Computed values

Within DFT-HSE06, tetragonal Rb$_2$In$_2$PbSn [P4mm, #99] is found to have a calculated band gap of 0.00 eV. Within DFT-r2SCAN, tetragonal ordered Ba$_{0.5}$Ca$_{1.5}$Ag [P4mm, #99] is found to have a cell volume per atom of 33.6 Å^3/atom. Within MACE-MPA-0 (machine-learned potential), Sc2AuAl3 [R-3m] is found to have a formation energy of -0.64 eV per atom. MgCd4Te5 [Imm2] was studied in DFT-r2SCAN, where its ε$_s$ equals 9.9. rhombohedral HgZn$_5$S$_4$Te$_2$ [R3, #146] (+1.5% shear strain between [11-20] and [0001]) was studied in DFT-r2SCAN (remark: without LO-TO splitting), where its highest phonon wavenumber at q = 0 (without LO–TO splitting) equals 312 cm⁻¹. tetragonal CuPN$_2$ [I$\bar{4}$2d, #122] (+1.6% uniaxial strain along [001]) was studied in DFT-r2SCAN, where its cell volume per atom equals 9.6 Å^3/atom. Within mBEEF, hexagonal W$_3$TiC$_4$ [P$\bar{6}$m2, #187] is found to have a calculated band gap of 0.00 eV. Within DFT-PBEsol, HgGa4P4Te [R3m] is found to have a cell volume per atom of 22.4 Å^3/atom. Within HSE06+D3, monoclinic TeBr$_3$ [Cm, #8] is found to have a shortest bond length from Br to its first coordination sphere of 2.535 Å and a longest Br–neighbour distance in the first coordination sphere of 2.857 Å. Within DFT-HSE06, rhombohedral Sr$_3$Mn$_2$O$_8$ [R$\bar{3}$m, #166] is found to have a calculated band gap of 3.36 eV. Ca2Ag3 [P-3m1] was studied in PET-MAD-S 1.6 (machine-learned potential), where its formation energy equals -0.12 eV per atom. orthorhombic ordered Mg$_{0.75}$Hg$_{0.25}$S [Cmmm, #65] was studied in PET-OMat-S (machine-learned potential), where its cell volume per atom equals 19.0 Å^3/atom. Within DFT-HSE06, cubic Ti$_3$Si [Pm$\bar{3}$n, #223] (on the lattice of V3Si) is found to have a minimum optical phonon frequency ω$_{min}$ at the Γ point (imaginary modes negative) of 213.6 cm⁻¹. hexagonal AlSb [P6$_3$/mmc, #194] (-1% biaxial strain in the (0001) plane) was studied in DFT (LDA) (remark: doubtful), where its energy relative to the unstrained structure equals 0.871 meV per atom. CsY2TlTe4 [P-6m2] was studied in MACE-MPA-0 (machine-learned potential), where its cell volume per atom equals 38.0 Å^3/atom. Within MACE-MPA-0+D3(BJ) (machine-learned potential), tetragonal NaLiBaSnO$_4$ [I$\bar{4}$, #82] is found to have a transverse elastic wave velocity in the polycrystal of 2.472 km/s and a Debye temperature from elastic constants of 333.9 K.